First-principles data

AlGaS2Te (space group Imm2), Bi substituting for Te (next to 2 Ga), 1 in 6
functional: DFT-PBEsol
cell spin magnetic moment: 1 Bohr magnetons
largest atomic spin magnetic moment: 0.276 Bohr magnetons

GeSb2Se4 (space group R3m)
functional: rev-vdW-DF2
computed minimum direct energy gap: 0.321 eV

tetragonal Pb₂ZrTiO₆ (space group #99)
functional: SevenNet-0 (machine-learned potential)
E_f: -2.41 eV/atom

layered hexagonal AlN (space group P63/mmc), (11-20) surface, 9.9 Å film
functional: DFT-PBE
mean NN distance: 1.894 Å
slab thickness d between the centres of the outermost atoms: 8.359 Å
minimum interatomic distance: 1.873 Å